Calculated properties

Task: estimate the DFT-HSE06 result for missing O atom near the interface of amorphous Y2O3 with amorphous SiO2 (d = 2.7 Å from interface 1 into a-Y2O3, local coordination 4 × Y) (remark: one site in one model; the glass itself may hold the carrier; not converged with the cell's size; this method missed its lab check; includes rebonding).
Answer: vertical defect level above the valence band edge of amorphous Y2O3, charge state -1 to -2 5.73 eV, E_relax after vertical transition (-1 → -2) 0.71 eV, vertical defect level above the valence band edge of amorphous Y2O3, charge state -2 to -1 4.28 eV, E_relax after vertical transition (-2 → -1) 0.74 eV and ΔQ (-1/-2) 6.3 amu^½ Å